First-principles data

Crystal	System	Functional	Remark	Scatter (1σ) of the initial-state O 1s binding-energy shift among 36 sites, each averaged over the non-hydroxyl O within 4 Å of the defect, relative to the same atoms without it [eV]
amorphous InGaZnO4 of low density (5.24 g/cm³)	interstitial H (charge +1)	DFT-r2SCAN	not checked against measurements; a learned potential made the glass; with the core hole its sign may differ; some sites aren't minima in HSE06; some sites include a lasting rearrangement of the glass	0.08